formula & case & method & remark & result \\
\hline
wurtzite AlN with 25% Ca and 25% Si on the cation sublattice & σ = 0, single SQS configuration, Al$_{24}$Ca$_{12}$Si$_{12}$N$_{48}$ & DFT-HSE06 & this method missed its lab check & calculated band-gap energy (counting any defect levels) 3.4 eV \\
α-cristobalite SiO2(101) with 4.9 single silanols per nm² & reaction O-H* + SiMe3(NMe2) + H2O → O-SiMe3* + HNMe2 + H2O (first ligand exchange), 1.63 nm² cell & ωB97M-V//r2SCAN+rVV10 & r2SCAN+rVV10 missed its lab check on barriers; a lower path may exist & transition-state energy relative to an intermediate 0.48 eV; ΔE$_{TS}$ with reactants at infinite separation as reference -1.12 eV; barrier for the back reaction of the adsorbed products 0.90 eV; overall energy barrier including desorption (largest rise from any state to a later one) 1.01 eV \\
2H-tungsten(IV) selenide & Se-site H ($\mathrm{H_{Se}}$) & r2SCAN+rVV10 with HSE06 band edges & this method missed its lab check on levels & ZPL position for hole capture by a center of charge -1 1.03 eV; d$_{FC}$ (hole capture, initial charge state -1) 0.19 eV; mean phonon energy E$_{ph}$ for capture of a hole by the -1 charge state 58 meV; classical hole capture barrier (q = -1) 0.93 eV; photoluminescence linewidth at 300 K for recombination of a valence-band hole with the defect in charge state -1 0.28 eV \\
amorphous mixed oxide of indium, gallium and zinc in the atomic proportions 2:1:2 & 10 O atoms (those within 4 Å of the defect) at interstitial H (charge -1; as H on metal; nearest metals In at 1.9 Å, In at 2.0 Å, Zn at 3.1 Å, Zn at 3.2 Å and In at 3.3 Å) & DFT-r2SCAN & not checked against measurements; a learned potential made the glass; the structure isn't a minimum in HSE06; usually not the lowest form at this charge; without the cell's charged background, about 0.2 eV higher per unit of positive charge & average O 1s XPS binding-energy shift (initial-state approximation, referenced to the same atoms without the defect) -0.03 eV \\
amorphous-phase InGaZnO$_{4}$ & O atom (bonded to 1 In, 1 Ga and 1 Zn; 3.96 Å from the defect) at interstitial H (charge +1; as a hydroxyl; nearest metals Zn at 2.3 Å, Zn at 2.6 Å, Zn at 2.6 Å, Zn at 2.7 Å and Ga at 2.8 Å) & LAK on r2SCAN geometries & such values missed their lab check; a learned potential made the glass & ¹⁷O NMR quadrupolar coupling parameter C_Q 4.41 MHz \\
dissociative (e,2e) reaction of gas-phase GeBrI$_{2}$ leading to neutral GeI$_{2}$ and the Br⁺ ion & - & ωB97M-V//ωB97X-D3(BJ) & not checked against measurements & 0 K thermochemical threshold energy 13.28 eV \\
4H-carborundum & H interstitial defect paired with a Si vacancy ($\mathrm{H_{i}}$–$\mathrm{V_{Si}}$), 4H polytype, charge 0, spin 3/2, on the hexagonal site of Si, about C3v symmetry, nucleus: Si with 4 C at 1.84 to 1.89 Å, 1.84 Å from the atom with the most spin, mean of 6 alike & PBEsol on HSE06 geometries & a state with opposed spins is lower; not HSE06's ground state; the isotropic part lacks core polarization & A$_{iso}$(²⁹Si) 8.09 MHz; b(²⁹Si) (A∥ = a + 2b) 0.04 MHz \\
polar o-HfO$_{2}$ with 3.12% of the cations replaced by Ba and 1.56% of the O sites left vacant as compensation & -1% biaxially strained (001) film, disorder represented by a single Hf$_{31}$BaO$_{63}$ SQS, concerted polarization flip via Pbcm as the oxygens pass between cations from one side of their plane to the other & DFT-PBEsol & the same calculation in r2SCAN+rVV10 missed its lab check; real films switch at far lower fields & intrinsic coercive field from max. dE/dP along the path, forward switching 21.9 MV/cm; intrinsic E$_{c}$ from the steepest slope of the path (backward) 19.9 MV/cm \\